| formula | symmetry | case | functional | isotropic ¹³C hyperfine coupling a [MHz] | axial ¹³C hyperfine coupling b (A∥ = a + 2b) [MHz] | net spin on the atom (in its Voronoi cell) [electrons] |
|---|---|---|---|---|---|---|
| 4H-silicon carbide | P6_3mc | Ga_Si center, 4H polytype, charge 0, spin 1/2, on the hexagonal site of Si, about C1 symmetry, nucleus: C with 3 Si at 1.85 to 1.87 Å and 1 Ga at 2.06 Å, with the most spin | DD-PBE0 on HSE06 geometries | 13.0 | 17.6 | 0.174 |